Q: What does hybrid DFT (HSE06) give for trigonal LiLaO<sub>2</sub> (space group P3m1)?
A: The theoretical lowest direct bandgap is 5.72 eV.

Q: What does hybrid DFT (HSE06) give for BeSi4As2 (space group I41/amd)?
A: The theoretical lowest direct bandgap is 1.16 eV.

Task: estimate the hybrid DFT (HSE06) result for orthorhombic BiSc<sub>4</sub>O<sub>4</sub>Br (space group Imma).
Answer: theoretical lowest direct bandgap 1.19 eV

Q: What does hybrid DFT (HSE06) give for rhombohedral NBrCl<sub>4</sub> (space group R3m)?
A: The theoretical lowest direct bandgap is 3.02 eV.

Task: estimate the hybrid DFT (HSE06) result for monoclinic Lu<sub>3</sub>YO<sub>6</sub> (space group C2/m).
Answer: theoretical lowest direct bandgap 5.66 eV

Q: What does hybrid DFT (HSE06) give for tetragonal Rb<sub>2</sub>NaHoF<sub>6</sub> (space group I4/m) (remark: 4f levels left out)?
A: The theoretical lowest direct bandgap is 8.74 eV.

Q: What does hybrid DFT (HSE06) give for Na3OCl (space group Pm-3m)?
A: The theoretical lowest direct bandgap is 3.58 eV.

Task: estimate the hybrid DFT (HSE06) result for monoclinic Se<sub>3</sub>Br<sub>2</sub> (space group C2/m).
Answer: theoretical lowest direct bandgap 2.51 eV

Task: estimate the DFT (PBE) result for monoclinic CaB<sub>2</sub>O<sub>4</sub> (space group Cc).
Answer: theoretical lowest direct bandgap 5.68 eV

As measured, Tl3TaS4 (I-43m) has an optical gap of 2.6 eV (optical transmittance edge).
Task: estimate the hybrid DFT (HSE06) result for cubic Tl<sub>3</sub>TaS<sub>4</sub> (space group P-43n).
Answer: theoretical lowest direct bandgap 2.09 eV

Task: estimate the hybrid DFT (HSE06) result for orthorhombic YOCl (space group Pmmn).
Answer: theoretical lowest direct bandgap 6.51 eV

Task: estimate the DFT (r2SCAN) result for cubic Co<sub>3</sub>Sb<sub>4</sub>O<sub>6</sub>F<sub>6</sub> (space group I-43m).
Answer: theoretical lowest direct bandgap 1.40 eV